Simulation summary

[r2SCAN+D3(BJ)] CF2OS (space group P21/c), -1.5% biaxial strain in the (010) plane (remark: doubtful): directional harmonic mean hole mass ⟨1/m_h*⟩⁻¹ = 3.348 m0
[MS2] CaIn2GeCl6 (space group R3) (remark: doubtful): directional harmonic mean hole mass ⟨1/m_h*⟩⁻¹ = 3.768 m0
[r2SCAN+D3(BJ)] Se3Te2 (space group Cc), +2.4% biaxial strain in the (001) plane: directional harmonic mean hole mass ⟨1/m_h*⟩⁻¹ = 0.821 m0
[rVV10] C12H16CdN2O8 (space group C2/m, no. 12), P = 6 GPa: directional harmonic mean hole mass ⟨1/m_h*⟩⁻¹ = 2.356 m0
[r2SCAN] Cd6S2SeTe3 (space group Cm, no. 8), (001) plane strained biaxially by +2%: directional harmonic mean hole mass ⟨1/m_h*⟩⁻¹ = 0.254 m0, strain energy per atom = 3.772 meV atom⁻¹, average in-plane normal stress (+ tensile, − compressive) = 1.051 GPa
[r2SCAN] LaTaN2O (space group Fmmm), +0.75% biaxial strain in the (001) plane (remark: doubtful): directional harmonic mean hole mass ⟨1/m_h*⟩⁻¹ = 2.149 m0
[WC] Be4HgTe5 (space group I-4m2): directional harmonic mean hole mass ⟨1/m_h*⟩⁻¹ = 0.298 m0
[TM] Rb2LaReN4 (space group I-4), on the lattice of K2LaReN4 (remark: doubtful): directional harmonic mean hole mass ⟨1/m_h*⟩⁻¹ = 2.616 m0
[r2SCAN] Mg6S2SeTe3 (space group P3m1, no. 156): directional harmonic mean hole mass ⟨1/m_h*⟩⁻¹ = 0.556 m0
[r2SCAN] ScLuC3N6 (space group Cm, no. 8) (remark: doubtful): directional harmonic mean hole mass ⟨1/m_h*⟩⁻¹ = 1.329 m0
[r2SCAN] SnMg2SiAs4 (space group I-4, no. 82), (100) plane strained biaxially by -1%: directional harmonic mean hole mass ⟨1/m_h*⟩⁻¹ = 0.301 m0, 50th-percentile optical transition energy = 4.228 eV, strain energy per atom = 1.367 meV atom⁻¹, average in-plane normal stress (+ tensile, − compressive) = -0.855 GPa
[HSE06+D3] C4H3N3 (space group Pc, no. 7), +3% uniaxial deformation along [001] (remark: doubtful): directional harmonic mean hole mass ⟨1/m_h*⟩⁻¹ = 6.066 m0
[MVS] K2InBr4Cl (space group I4mm) (remark: doubtful): directional harmonic mean hole mass ⟨1/m_h*⟩⁻¹ = 1.807 m0
[r2SCAN] POBr3 (space group Aem2, no. 39) (remark: doubtful): directional harmonic mean hole mass ⟨1/m_h*⟩⁻¹ = 2.140 m0
[GFN1-xTB (tight binding)] MoW3S8 (space group Imm2, no. 44), (010) plane strained biaxially by -2% (remark: doubtful: it relaxed to a cell whose proportions differ from the given one's by over 8%): directional harmonic mean hole mass ⟨1/m_h*⟩⁻¹ = 0.821 m0, strain energy per atom = 10.01 meV atom⁻¹, average in-plane normal stress (+ tensile, − compressive) = -4.824 GPa
[vdW-DF] AsSCl (space group P-1, no. 2): directional harmonic mean hole mass ⟨1/m_h*⟩⁻¹ = 0.916 m0